First-principles data

Within B2GP-PLYP-D3(BJ)//ωB97X-D3(BJ), electron-impact dissociative attachment of NbO2F gas forming NbO2 and F⁻ (remark: not checked against measurements) is found to have a thermochemical threshold energy at 0 K of 2.65 eV.
A Si atom (bonded to 1 H at 1.52 Å, 1 O at 1.72 Å and 3 Si at 2.35 to 2.43 Å; bonded to the added H; 0.5 Å into the Si from the interface) at interstitial H (charge -1; 0.1 Å into the Si from the interface) in a stack of SiO2 film on the Si(110) substrate was studied in r²SCAN ΔSCF on HSE06 geometries (remark: atoms' shifts narrowly missed their lab check; one small model of the interface; the frozen core made Si's shifts 12% too large in test molecules), where its core-level Si 2p binding-energy shift (relative to the mean line inside the Si without the defect) equals -0.09 eV.
P(Zn) in zinc-blende ZnSe in F-43m, no. 216 was studied in HSE06 (remark: a charge may not be stable; the host's gap may be too narrow), where its transition level above valence band (+3/+2) equals 0.27 eV, its transition level below conduction band (+3/+2) equals 2.15 eV, its transition level above valence band (+2/+1) equals 0.44 eV and its transition level below conduction band (+2/+1) equals 1.98 eV.
Within HSE06+rVV10 on r²SCAN+rVV10 geometries, W single atom on defective free-standing 1H-MoTe2 monolayer with one missing Mo atom (remark: the same calculation in r2SCAN+rVV10 missed its lab check) is found to have a binding energy (at its deepest site, against the free atom, positive if bound) of 11.95 eV, an energy relative to the free atom (at the transition state for passing through) of -4.16 eV, an energy relative to an adatom on the pristine sheet (at its deepest site) of -10.26 eV and an energy relative to an adatom on the pristine sheet (at the transition state for passing through) of -2.47 eV.
Within RPBE at r²SCAN's lattice, the (N(O) + N(O)) complex in baddeleyite-type HfO2 (C1-symmetric defect at the 3-fold O site, q = +3) is found to have a bond length N-N (at the defect) of 1.189 Å.
Within HSE06, the (Vac(N) + C(N)) complex in sinoite (Si2N2O) (charge +3, spin 1/2, about C1 symmetry, nucleus: Si with 1 O at 1.56 Å, 1 N at 1.64 Å and 1 C at 1.75 Å, 1.75 Å from the atom with the most spin) is found to have a net spin on the atom (in its Voronoi cell) of 0.018 electrons, a net s spin on the atom (in its PAW sphere) of -0.006 electrons, a net p spin on the atom (in its PAW sphere) of -0.004 electrons and a net d spin on the atom (in its PAW sphere) of 0.013 electrons.
An In atom (bonded to 5 O and 1 H; to 5 O without the defect; 1.79 Å from the defect) at interstitial H (charge -1; as H on metal; nearest metals Zn at 1.7 Å, In at 1.8 Å, Zn at 2.8 Å, In at 2.8 Å and Ga at 2.9 Å) in non-crystalline InGaZnO4 was studied in r2SCAN (remark: not checked against measurements; a learned potential made the glass; usually not the lowest form at this charge; without the cell's charged background, about 0.2 eV higher per unit of positive charge; with the core hole its sign may differ), where its initial-state In 1s binding-energy shift (relative to its element's mean in the defect-free film) equals -0.08 eV and its initial-state In 1s binding-energy shift (relative to the same atom without the defect) equals -0.19 eV.
Within rev-vdW-DF2, SiBrCH3 adsorbed on the Si-terminated (10-11) surface of hexagonal MoSi2 (remark: some starts fell apart, so it may be short-lived) is found to have a shortest bond from adsorbate Si to surface Si of 2.42 Å, a shortest bond from adsorbate Si to surface Mo of 2.51 Å, a C-H bond length within the adsorbate of 1.10 Å, a C-Si bond length within the adsorbate of 1.88 Å and a Si-Br bond length within the adsorbate of 2.30 Å.
Within HSE06, a C vacancy with 4 N in place of 4 Si beside it near the interface of SiO2 on the polar faces of 4H-SiC (depth 3.8 Å in the 4H-SiC, SiO2 on Si-face (0001), interface 1) (remark: one site in one model) is found to have a net spin moment (charge state +3) of 1 μB and a largest Hirshfeld spin of one atom, on N (charge state +3) of 0.39 μB.
Within rev-vdW-DF2, the reaction Ti(N(CH3)2)3Cp(NH)* + H* → Ti(N(CH3)2)2Cp(NH)* + HN(CH3)2* on N/Ti-terminated TiN(100) (remark: this method missed its lab check; a lower path, on which other bonds change too, may exist) is found to have an activation barrier from the separately adsorbed reactants of 0.52 eV.
Within PBEsol, a (110)-oriented TiO2/SiO2 superlattice in the rutile structure (1 and 3 cation planes in turn, stress-free, space group Pmm2, the ideal rutile cell's axes a ≤ b) (remark: the same calculation in r2SCAN+rVV10 missed its lab check; its symmetry isn't settled; undoped rutile TiO2 comes out much too soft) is found to have a soft-mode frequency along a of 343 cm-1, a soft-mode frequency along b of 343 cm-1, a soft-mode frequency along c of 405 cm-1, a soft-mode share of the ionic permittivity along a of 0.15, a soft-mode share of the ionic permittivity along b of 0.15 and a soft-mode share of the ionic permittivity along c of 0.24.
the gas-phase reaction SeMe(SiMe3) → SeMe + SiMe3 was studied in CCSD(T)//PBE0-D3(BJ), where its bond dissociation enthalpy at 298 K equals 332.5 kJ/mol.
Within LDA, wurtzite Ga0.75Sc0.25N with Lu on 4.17% of the cation sites (stress-free, one quasi-random Ga34Sc12Lu2N48 cell) (remark: not checked against measurements) is found to have an electromechanical coupling kt² of 9.4 %.
gaseous ZrH2F2 (name: difluorodihydridozirconium) was studied in binary-encounter-Bethe (BEB) theory on Hartree-Fock orbitals with an ωB97M-V threshold (remark: not checked against measurements; Hartree-Fock's electronic state may differ from DFT's), where its electron-impact ionization rate coefficient (Maxwellian electrons, kT = 2 eV) equals 9.2e-17 m³/s, its electron-impact ionization rate coefficient (Maxwellian electrons, kT = 3 eV) equals 9e-16 m³/s, its electron-impact ionization rate coefficient (Maxwellian electrons, kT = 5 eV) equals 6.7e-15 m³/s and its electron-impact ionization rate coefficient (Maxwellian electrons, kT = 10 eV) equals 3.9e-14 m³/s.
The band of the twist of CH2 bonded to C and Si (mixed with the rock of CH3 bonded to C; the lower in wavenumber of 2 such; one mode per cell) at the reacting site after the step O-H* + Si(nPr)(OMe)3 → O-Si(nPr)(OMe)2* + MeOH on amorphous SiO2 surface with 4.1 OH groups per nm² (cell area 1.5 nm²) was studied in r²SCAN+rVV10 (remark: one small patch, and a learned potential made the glass; the product may have lower forms), where its share of the named motion in the band equals 46 %.
aqueous [Ca(C2H4O7P2)(H2O)4]²⁻ (distorted pentagonal bipyramidal, singlet, ligand bound by 3 phosphoryl O, protonated at alcohol O; ligand, in any protonation state: 1-hydroxyethane-1,1-diphosphonate) was studied in ωB97M-V/SMD//B3LYP-D4 with no outer waters, where its HOMO energy equals -8.637 eV, its LUMO energy (may be a diffuse state) equals 0.624 eV, its continuum solvation energy equals -1101.0 kJ/mol and its dipole moment (about the center of mass) equals 28.92 D.